DFT results

Within SevenNet-0 (machine-learned potential), ZrSnGe2O8 in P2/m (remark: without LO-TO splitting) is found to have a highest Γ-point phonon frequency of 756 cm-1. Li2AuGa in F-43m (at 5 GPa) was studied in PET-OMAD-S (machine-learned potential) (remark: without LO-TO splitting), where its highest Γ-point phonon frequency equals 433 cm-1. the scandium lutetium yttrium oxide ScLuY2O6 in I-42m was studied in SevenNet-l3i5+D3(BJ) (machine-learned potential) (remark: without LO-TO splitting), where its highest Γ-point phonon frequency equals 859 cm-1. Within DFT (PBEsol), NaICl2 in R-3m (remark: without LO-TO splitting) is found to have a highest Γ-point phonon frequency of 257 cm-1. intermetallic BaAgBi in P63/mmc (at 1 GPa) was studied in PET-OMat-S (machine-learned potential) (remark: without LO-TO splitting), where its highest Γ-point phonon frequency equals 120 cm-1. ordered AlP0.5As0.5 in R3m was studied in DFT (PBEsol) (remark: without LO-TO splitting), where its highest Γ-point phonon frequency equals 416 cm-1. Within DFT (PBEsol), RhPt in R-3m (remark: without LO-TO splitting) is found to have a highest Γ-point phonon frequency of 233 cm-1. Within PET-OMat-S (machine-learned potential), CdHgSSe in P3m1 (remark: without LO-TO splitting) is found to have a highest Γ-point phonon frequency of 231 cm-1. L12 TiPt3 in Pm-3m was studied in DFT (PBE) (remark: without LO-TO splitting), where its highest Γ-point phonon frequency equals 171 cm-1. Mg5Sn2O7 in C2/m was studied in SevenNet-0 (machine-learned potential) (remark: without LO-TO splitting), where its highest Γ-point phonon frequency equals 524 cm-1. the cadmium copper sulfide CdCuS2 in P3m1 was studied in PET-MAD-S 1.6 (machine-learned potential) (remark: without LO-TO splitting), where its highest Γ-point phonon frequency equals 332 cm-1. Ga2AlNAs2 in P3m1 was studied in DFT (PBEsol) (remark: without LO-TO splitting), where its highest Γ-point phonon frequency equals 551 cm-1. SrFe2ZrO6 in P4/mmm was studied in MACE-MPA-0 (machine-learned potential) (remark: without LO-TO splitting), where its highest Γ-point phonon frequency equals 656 cm-1. Within PET-OMat-S (machine-learned potential), the titanium tungsten oxide TiWO5 in Amm2 (remark: without LO-TO splitting) is found to have a highest Γ-point phonon frequency of 808 cm-1. Within PET-OMAD-S (machine-learned potential), the scandium indium nitride ScIn2N3 in P3m1 (remark: without LO-TO splitting) is found to have a highest Γ-point phonon frequency of 606 cm-1. TiSiN2O in Cc was studied in DFT (PBE) (remark: without LO-TO splitting), where its highest Γ-point phonon frequency equals 931 cm-1. intermetallic RuIr in P4/mmm (+1.5% shear strain between [001] and [110]) was studied in MACE-MPA-0 (machine-learned potential) (remark: without LO-TO splitting), where its highest Γ-point phonon frequency equals 153 cm-1. ordered Cd0.5Hg0.5Te in P3m1 (at 2 GPa) was studied in DFT (PBEsol) (remark: without LO-TO splitting), where its highest Γ-point phonon frequency equals 156 cm-1. Mn4C2AsCl in P-6m2 was studied in SevenNet-0 (machine-learned potential) (remark: without LO-TO splitting), where its highest Γ-point phonon frequency equals 592 cm-1. the rubidium copper telluride RbCuTe in P4/nmm (+1% biaxial strain in the (001) plane, other dimensions held) was studied in DFT (PBE) (remark: without LO-TO splitting), where its highest Γ-point phonon frequency equals 112 cm-1. Within MACE-MPA-0 (machine-learned potential), Pd5Co3Ni2 in Cmmm (remark: without LO-TO splitting) is found to have a highest Γ-point phonon frequency of 208 cm-1. ScAlN2 in R-3m (-1% biaxial strain in the (11-20) plane) was studied in PET-OMat-S (machine-learned potential) (remark: without LO-TO splitting), where its highest Γ-point phonon frequency equals 678 cm-1. Within DFT (PBEsol), the lanthanum boride LaB2 in I4/mmm (remark: without LO-TO splitting) is found to have a highest Γ-point phonon frequency of 1070 cm-1. Within DFT (PBEsol), a 2D sheet of InSbSe2Te (on the lattice of BiSbSe2Te) (remark: without LO-TO splitting) is found to have a highest Γ-point phonon frequency of 187 cm-1.